crystal, symmetry, measured, method, remark, E_f [eV per atom]
Al3AsSb2, P-4m2, -, r2SCAN, -, -0.4
Ir5W3, Amm2, -, LDA, doubtful: it includes the strain energy of another functional's geometry, -0.3
Rh2NbW3, Fmm2, -, r2SCAN, -, 0.1
CdSbP, P3m1, -, RPA@r2SCAN, doubtful: it includes the strain energy of another functional's geometry, 0.2
zinc-blende beryllia, -, BeO (P63mc): formation enthalpy = -610 kJ/mol (298 K), RPA@r2SCAN, -, -3.1
PtPd2Al, P4/mmm, -, r2SCAN-L, -, -0.6
NbGeAs, P4/nmm, -, LDA, doubtful: it includes the strain energy of another functional's geometry, -0.5
Ta4Nb2C3, P31m, -, LDA, doubtful: it includes the strain energy of another functional's geometry, -0.6
Zr2Ti2PbSn, I4mm, -, vdW-DF-C09, doubtful: it includes the strain energy of another functional's geometry, -0.3
RbK2CuSe2, I4/mmm, -, r2SCAN, -, -1.0
Cd2SeTe, P3m1, -, SG4, -, -0.4
Cs2SrPbBi2, P-4m2, -, HSE06, -, -0.6